First-principles data

- α-LiAlO2 (11-20), 7.1 Å thick: PBE ionization potential (IP) 5.68 eV